DFT results

Q: What does TPSS give for ZrSeTe in C2/m?
A: The computed bandgap energy is 0.00 eV.